Calculated properties

Formula; Space group; System; Theory; Remark; Result
6-cation-layer free-standing (0001) slab of hexagonal wurtzite AlN (P63mc); -; 2×2 cell, with 1 × (Cl⁻ added on the positive face and H⁺ added on the negative face) per 33 Å² cell, faces named by its polarization as cut; r²SCAN+rVV10; "not checked against measurements; the film left that phase as it relaxed, and what it became depends on the search"; "excess stress per surface in the direction of the 6.20 Å cell edge (positive values tensile) -2.32 N/m; half the slab's total excess 2D stress perpendicular to the 6.20 Å lattice vector (tensile positive) -1.62 N/m; magnitude of the excess shear force per unit length per face along the 6.20 Å cell edge 0.00 N/m"
the aqueous cleavage of the Si-Ge bond of Si(OH)3-GeH3 (a cluster model of SiGe) by water (helped by NH3); -; 3 further explicit waters, etchant at 1 mol/L, an alternative to the lowest path found, associative path; ωB97M-V/C-PCM//B3LYP-D4; "this method missed its lab check; ωB97M-V's barriers for Ge and SiGe are far above those from measured etch rates"; Gibbs free energy barrier at 25 °C (largest rise from the reactants or any preceding minimum) 66.8 kJ mol⁻¹
rutile GeO2; P42/mnm; vanadium (V, which isn't a vacancy) on Ge's site, net spin 1 μB at charge 0 and 2 μB at charge -1; HSE06 + one-dimensional multiphonon theory; "other routes probably dominate; such values missed their lab check badly, and real capture can be far faster"; "direct multiphonon-emission cross section for conduction-band electron capture at 300 K, q = 0 1e-20 cm²; direct multiphonon-emission cross section for conduction-band electron capture at 150 K, q = 0 1.5e-20 cm²; direct multiphonon-emission cross section for conduction-band electron capture at 450 K, q = 0 8.3e-21 cm²; direct multiphonon electron capture coefficient at 300 K for the defect in charge state 0 2.3e-13 cm³/s; Eσ for electron capture near 300 K, initial charge state q = 0 -0.01 eV"
rutile (titanium(IV) oxide); -; point defect Rh_Ti, μ_tot(q = +2) = 3 μB, μ_tot(q = +1) = 2 μB; DD-r²SCAN; "depends on the cell's size; from an extrapolated curve; such values missed their lab check"; "lattice relaxation energy in charge state +2, starting from the relaxed structure of charge state +1 0.92 eV; dimensionless Huang–Rhys coupling constant S for the defect relaxing in charge state +2 from its charge +1 geometry 26"
the aqueous cleavage of the Si-Si bond of SiH2(NH2)-SiH3 (a cluster model of silicon-rich nitride) by HF2⁻; -; 3 further explicit waters, etchant at 1 mol/L, associative path; LC-ωPBE-D3(BJ)/SMD//B3LYP-D4; this method missed its lab check; "relative Gibbs energy of the pre-reactive complex (25 °C, separated reactants as zero) 29.5 kJ mol⁻¹; first transition-state free energy referenced to the reactants at infinite separation (silicon–fluorine bond formation, 25 °C) 41.5 kJ mol⁻¹; relative free energy ΔG of the adduct IM1 at 25 °C (separated reactants taken as zero) -18.9 kJ mol⁻¹; Gibbs energy of the Si–F bond-forming transition state (TS2) at 25 °C measured from the reactants at infinite separation 13.9 kJ mol⁻¹; Gibbs free energy of the second intermediate (adduct) relative to the separated reactants at 25 °C -7.3 kJ mol⁻¹; Gibbs free energy of TS3 relative to separated reactants (Si–Si cleavage, 25 °C) 29.9 kJ mol⁻¹"
reaction Al(C2H5)3* → Al(C2H5)2* + C2H5* on Al/Rh-terminated RhAl(110) precovered with 4.0 C2H5 per nm²; -; slab cell with a surface area of 1.01 nm²; harmonic transition-state theory on r²SCAN+rVV10//rev-vdW-DF2; "the same calculation in rev-vdW-DF2 missed its lab check on clean surfaces' barriers; the barrier may be too high, as the path starts above the reactants' lowest state; the layer rearranges into a higher form than its reference, and a lower one may exist; the saddle is mainly another motion than the bond's breaking; may be too fast, as any rise to the separated fragments isn't counted"; log10(sr) at 300 °C, with sr the reactive sticking coefficient without blocking by the layer -1.9
HBr + Al(OH)2(PH2)(H2O) → PH3 + AlBr(OH)2(H2O) (in water); -; non-ionized species at 1 mol·L⁻¹ in pure water, solvent not modeled explicitly; DLPNO-CCSD(T)/CBS//B3LYP-D4 plus ωB97M-V/SMD solvation; checked against only a few measurements; reaction free energy at 25 °C -130.0 kJ mol⁻¹
amorphous-phase In2O3; -; "O atom (bonded to 4 In; 2.82 Å from the defect) at an O vacancy holding one H (charge +1; as H on metal; the missing O was bonded to 4 In; nearest metals In at 2.0 Å, In at 2.4 Å, In at 2.5 Å, In at 2.6 Å and In at 3.4 Å)"; LAK on r²SCAN geometries; "such values missed their lab check; a learned potential made the glass; the sign means little, as η is near 1"; ¹⁷O quadrupolar coupling constant C_Q 1.71 MHz
Si(110) surface capped with one H per outermost atom and then modified by adding HF at an areal density of 0.8 nm⁻²; -; recoil ejection of SiHF from the surface, individual trajectory after a 6.557 eV surface-normal kick toward the vacuum on SiHF as a whole, linked to the slab by 2 Si–Si bonds, its Si located 1.45 Å below the uppermost atom, 1.25 nm² cell at 0 K; r²SCAN molecular dynamics; -; "strongest force attracting the SiHF species back towards the surface 3.58 eV/Å; SiHF height relative to its initial position at maximum force 1.22 Å; polar ejection angle θ of SiHF at the moment of escape 14 °; E∥ of SiHF as it clears the surface 0.02 eV; kinetic energy of the SiHF group about its centre of mass as it comes free 0.00 eV; substrate kinetic energy as SiHF escapes from the surface 0.68 eV"
H_i in a-In-Mg-O (In:Mg = 5:1); -; averaged over sites; HSE06 (relaxed in HSE06); "a learned potential made the glass; not checked against measurements; in r2SCAN it would probably ionise first at some sites"; minimum single-hop migration barrier of H among metal sites, q = -1 0.69 eV
interstitial C defect in the near-interface region of an Al2O3/4H-SiC(0001) stack; -; 2.8 Å into the amorphous Al2O3 from interface 1, the Si face, (0001), of 4H-SiC against Al2O3, bonded to 1 Al + 2 O at charge +2, bonded to 2 Al + 1 H + 1 O at charge -2; HISS; "one site in one model; its rebonding leaves an atom further out short of a bond; the defect moves or rebonds away from this site; the same calculation in HSE06 missed its lab check"; "effective correlation energy U_eff at charge state 0 0.89 eV; effective correlation energy U_eff at charge state -1 0.96 eV"
InGaZnO4 (R3m) with I on 2.78% of the O sites (1.4×10²¹ cm⁻³); -; crystal with Ga and Zn in separate layers, periodic array of neutral dopants, site beside 1 Ga and 3 Zn, at the undoped r2SCAN lattice, no spin-orbit coupling; LAK on r²SCAN geometries; the same calculation in HSE06 missed its lab check; "electron conductivity effective mass 0.466 m_e; intraband plasma frequency 2.01 eV"
unsupported (-111) nanosheet comprising 6 cationic layers of m-ZrO2 (P21/c); -; with 2 H2O taken up on each face, doped with 1 Ge for Zr per 44 Å² cell, dopants in the outermost cation layer; LDA on r²SCAN+rVV10 geometries; not checked against measurements; solution energy (rutile GeO2 consumed, monoclinic ZrO2 formed) 0.420 eV per Ge
W; Im-3m; ordered alloy with Ge on 1 of 16 W sites, neutral W15Ge cell of symmetry Pm-3m; r²SCAN; good to about 1 Å³; volume change per Ge atom relative to the pure host -1.8 Å³
gas-phase protolysis Pt(CH3)(NH2)2Cp + NH3 → Pt(NH2)3Cp + CH4; -; -; PW6B95-D3(BJ)//ωB97X-D3(BJ); the same calculation in ωB97M-V missed its lab check on activation energies; singlet TS enthalpy relative to isolated reactants (T = 298 K) 176.7 kJ mol⁻¹
amorphous oxide with a metal composition of In:Ga:Zn = 1:1:2; -; "O atom (bonded to 4 Zn; 3.81 Å from the defect) at an O vacancy with one H 2.2 Å away (charge -1; as H on metal; the missing O was bonded to 2 Ga and 1 Zn; the metals nearest to the vacant site are Ga at 1.6 Å, Zn at 1.7 Å, Ga at 2.7 Å, Zn at 3.1 Å and Zn at 3.2 Å)"; r²SCAN; "such values missed their lab check; a learned potential made the glass; metals trap two of the electrons, and in HSE06 such forms are almost never as stable as charge +1; includes a lasting rearrangement of the glass"; "¹⁷O quadrupolar coupling constant C_Q -2.27 MHz; asymmetry parameter of the nuclear quadrupole interaction 0.23"
amorphous oxide with a metal composition of In:Ga:Zn = 1:3:6; -; O atom (bonded to 2 In and 2 Zn at 1.90 to 2.33 Å), no defects, quench #8; r²SCAN; "such values missed their lab check; a learned potential made the glass"; "¹⁷O quadrupolar coupling constant C_Q -2.89 MHz; asymmetry parameter of the nuclear quadrupole interaction 0.62"
zincblende gallium monophosphide; -; Cd_Ga–O_P complex, charge 0, atom: O with 3 Ga at 2.06 Å and 1 Cd at 2.59 Å, part of the defect; PBEsol ΔSCF on r²SCAN geometries; "such values missed their lab check; one k-point can split like atoms by about 0.3 eV"; O 1s core-level binding energy shift relative to substitutional O on the P site in charge state +1 -0.11 eV
Hf(NMe2)4 adsorbed on TiN(111), with a full layer of F in the places of the next N; -; molecular adsorption, coverage 1.08 nm⁻²; r²SCAN+rVV10; an idealized termination; "minimum nonbonded H(ads)···Ti(surf) distance 3.30 Å; largest change in d(Hf–N) from the free to the adsorbed molecule 0.013 Å"
(10-10) face of bare ruthenium; -; ordered monolayer of the thiol C12H26S (R-SH → RS* + ½ H2, R = dodecyl), 1-molecule cell, 4.36 molecules/nm²; optB88-vdW on rev-vdW-DF2 geometries; not checked against measurements; per-molecule reaction energy ΔEr (from the uncoated surface and gaseous reactant, ΔEr < 0 favorable) -3.72 eV
amorphous In-Ga-Zn oxide (In:Ga:Zn = 2:1:3); -; O atom (neighbours Zn at 1.94 Å (which has 4 O), Zn at 2.03 Å (4 O), In at 2.10 Å (6 O), Zn at 2.13 Å (4 O)), defect-free, quenched sample 2, 1 eV broadening, energy scale calibrated to ZnO's measured peak; r²SCAN with half a core hole; "not checked against measurements; a learned potential made the glass"; maximum cross section σ_max of the sole O K-edge absorption peak 1.21 Mb
the aqueous cleavage of the Ge-Ge bond of Ge(GeH3)(OH)2-GeH3 (a cluster model of germanium) by OH⁻; -; 6 further explicit waters, etchant at 1 mol/L, associative path; PBE0-D3(BJ)/SMD//B3LYP-D4; this method missed its lab check; "relative Gibbs energy of the pre-reactive complex (25 °C, separated reactants as zero) -2.9 kJ mol⁻¹; ΔG‡(TS1) vs. separated reactants (Ge–O formation + H transfer, 25 °C) 32.3 kJ mol⁻¹; relative free energy ΔG of the adduct IM1 at 25 °C (separated reactants taken as zero) 19.7 kJ mol⁻¹; Gibbs free energy of TS2 (Ge–Ge bond cleavage) relative to the separated reactants at 25 °C 57.2 kJ mol⁻¹; Gibbs free energy of the second intermediate (bond cleaved, new group on the central atom) relative to the separated reactants at 25 °C 48.0 kJ mol⁻¹; Gibbs energy ΔG of transition state 3 (hydrogen transfer step) with respect to infinitely separated reactants at 25 °C 62.7 kJ mol⁻¹"
interfacial Ge dangling bond (Si₂Ge back-bonds) at SiO2 on unstrained Si0.5Ge0.5(001); -; 1.4 Å into the Si0.5Ge0.5 from interface 1, total charge 0, reaction: Ge-Cl + H2O → Ge-OH + HCl; r²SCAN; "one path at one site in one model; an end point may not be fully relaxed; not checked against measurements"; reaction energy 0.77 eV
bare (1-102) surface of α-Al2O3; -; ordered monolayer of the sulfonic acid C18H38O3S (R-SO3H → RSO3* + H*, R = octadecyl, H* on a surface anion), 2-molecule cell, 2.74 molecules/nm²; r²SCAN+rVV10 on rev-vdW-DF2 geometries; not checked against measurements; per-molecule reaction energy ΔEr (from the uncoated surface and gaseous reactant, ΔEr < 0 favorable) -4.98 eV